Simulation summary

At the PET-MAD-S 1.6 (machine-learned potential) level, Hf$_{4}$NbC$_{4}$ (No. 87) (-1% biaxial strain in the (001) plane) shows an E$_{strain}$ of 3.971 meV/atom and a ⟨σ$_{∥}$⟩ (tension positive) of -4.862 GPa. According to DFT (PBEsol), TaMo$_{3}$O$_{8}$ (No. 148) (on the lattice of TaRu3O8) has a density of states within about 0.4 eV of the Fermi energy of 0.494 states/eV per atom and a near-E$_{F}$ spin polarization of 19.02 %. According to LDA+U, Cs$_{2}$NiBr$_{5}$ (No. 123) has an average volume per atom of 31.7 Å^3/atom. According to DFT (PBEsol), TiAlO3 (Pnma) (+1.5% biaxial strain in the (001) plane) has a total magnetic moment per atom of 0.20 μB per atom. At the DFT (PBEsol) level, Nb$_{2}$CoCu (No. 139) shows an average volume per atom of 14.1 Å^3/atom. At the HSEsol level, ScRh$_{4}$In$_{3}$ (No. 166) (+2.25% shear strain between [1-100] and [0001]) shows an E$_{strain}$ of 1.885 meV/atom and a shear component of the stress tensor of 1.714 GPa. According to PBEsol+SOC, UPt4Sn (F-43m) has a density of states within about 0.2 eV of the Fermi energy of 1.473 states/eV per atom, a largest on-site spin moment of 1.510 Bohr magnetons and a magnitude of the largest atomic orbital magnetic moment of 2.135 Bohr magnetons. At the DFT (PBEsol) level, Cr$_{2}$InC (No. 160) shows a K$_{0}$ of 181 GPa. At the DFT (r2SCAN) level, Zr$_{4}$CrN$_{5}$ (No. 166) (+2.4% uniaxial strain along [0001]) shows a theoretical band gap of 0.00 eV. According to HSE06+D3(BJ), C$_{6}$H$_{3}$F$_{3}$ (No. 15) (at 1.5 GPa) has a theoretical band gap of 5.50 eV. At the EAM (force field) level, Ti2PtCuAl2 (P-6m2) shows an average volume per atom of 16.0 Å^3/atom. At the r2SCAN+rVV10 level, Mn$_{4}$ZnGaN$_{2}$ (No. 187) shows a theoretical band gap of 0.00 eV. According to DFT (PBEsol), CoIr$_{3}$ (No. 221) has a density of states within about 0.2 eV of the Fermi energy of 1.407 states/eV per atom and an average v$_{F}$ of 4.039 10⁵ m/s. According to HSE12, V5Se2 (I4/mmm) (+4.5% shear strain between [100] and [001]) has a density of states within about 0.2 eV of the Fermi energy of 0.451 states/eV per atom. According to DFT (r2SCAN), ZnCdHg$_{4}$Se$_{2}$Te$_{4}$ (No. 5) has an average volume per atom of 30.5 Å^3/atom. At the DFT (r2SCAN) level, LaLiGa (No. 194) shows a K$_{0}$ of 39 GPa. According to HLE17, AgAl$_{3}$P$_{2}$Se$_{2}$ (No. 115) has an effective mass of electrons of 0.23 m₀. According to hybrid DFT (HSE06), Pb$_{3}$SnS$_{4}$ (No. 15) has a theoretical band gap of 0.54 eV. According to PET-OMat-S (machine-learned potential), MnFeCoNi (Pmmm) has a Hill-averaged shear modulus G$_{H}$ of 80.53 GPa, an isotropic Young's modulus in the Voigt–Reuss–Hill (VRH) scheme of 195.5 GPa, a highest Γ-point phonon frequency of the simulation cell of 286.2 cm-1, a Voigt-Reuss-Hill Poisson ratio ν$_{VRH}$ of 0.214, a speed of sound (longitudinal, polycrystalline) of 5.021 km/s and a v$_{t}$ (polycrystal) of 3.030 km/s. Experimentally, MnFeCoNi (Fm-3m) has a shear modulus of 77 GPa (polycrystal) and a Poisson's ratio of 0.22 (polycrystal). At the DFT (PBEsol) level, MoAg (No. 166) shows an average volume per atom of 15.8 Å^3/atom. At the r2SCAN+D3(BJ) level, Ga$_{3}$AlSe$_{3}$S (No. 156) (+0.75% biaxial strain in the (0001) plane) shows an E$_{strain}$ of 1.032 meV/atom and a ⟨σ$_{∥}$⟩ (tension positive) of 0.949 GPa. According to MACE-MPA-0 (machine-learned potential), infinite-layer YNiO2 (P4/mmm) has a K$_{0}$ of 169 GPa. According to rev-vdW-DF2, CdGeGa2O5 (P3m1) has an average volume per atom of 11.9 Å^3/atom. According to TM, Hf$_{3}$Pd$_{2}$In$_{3}$ (No. 189) has a density of states within about 0.2 eV of the Fermi energy of 0.672 states/eV per atom.